Simulation summary

With r2SCAN meta-GGA, we obtain for Y₃MgO (Pm3̄m) (remark: without LO-TO splitting) a maximum zone-center phonon frequency (no LO-TO splitting) of 355 cm^-1.
Calculations on MgZnS₂ (Cm) with r2SCAN meta-GGA yield a highest longitudinal-optic (LO) polar mode frequency of 418 cm^-1.
Calculations on Sc₂In₄O₉ (P3̄c1) with r2SCAN meta-GGA yield a vibrational free energy at 50 K of 62 meV/atom, a vibrational free energy at 100 K of 61 meV/atom, a vibrational free energy at 200 K of 53 meV/atom, a vibrational free energy at 298 K of 36 meV/atom, a vibrational free energy at 600 K of -50 meV/atom and a vibrational free energy at 1000 K of -222 meV/atom.
With r²SCAN+rVV10, we obtain for Sr₂ZnSbN (P2₁/m) (at 300 kelvin) a κL of 3.1 W/m-K, a lattice thermal conductivity κl in the absence of isotopic disorder of 3.1 W/m-K, a lattice thermal conductivity at a crystallite size of 100 nm of 2.2 W/m-K, a phonon thermal diffusivity of 2.0 mm²/s, an isochoric heat capacity per unit volume of 1.55 MJ/(m³ K) and an anharmonic linewidth/frequency (heat-capacity-weighted, %) of 2.0.
With r2SCAN meta-GGA, we obtain for Na₃RuH₇ (P4₂/mnm) a low-frequency dielectric constant of 9.1.
Calculations on Bi₂MgO₄ (C2/m) (at 300 kelvin) with r2SCAN meta-GGA yield a median phonon mean free path for heat conduction of 14 nm, a thermal-conductivity-weighted median phonon group velocity of 2.4 km s⁻¹ and a κ-weighted median phonon relaxation time of 6.9 ps.
Calculations on LiFeP (P4/nmm) with r2SCAN meta-GGA yield an enthalpy of formation of -0.60 eV atom⁻¹.
Calculations on free carriers (electrons) in ScNbCo₂Bi₂ (Pmn2₁) with r²SCAN + SOC (remark: The undoped crystal's own electrons and holes change the coefficient by 10 μV/K or more up to 10¹⁸ per cm³ at 600 K and up to 10¹⁹ at 900 K, and the second set's often at heavier doping and lower temperature too. Those values hang on the gap, and on giving electrons and holes the same relaxation time. HSE06 gives these bands a gap of 1.01 eV) yield a Seebeck coefficient (1e+18 cm⁻³ doping, 300 K) of -655 μV/K, a Seebeck coefficient (1e+19 cm⁻³ doping, 300 K) of -457 μV/K, a Seebeck coefficient (1e+20 cm⁻³ doping, 300 K) of -264 μV/K and a Seebeck coefficient (1e+21 cm⁻³ doping, 300 K) of -101 μV/K.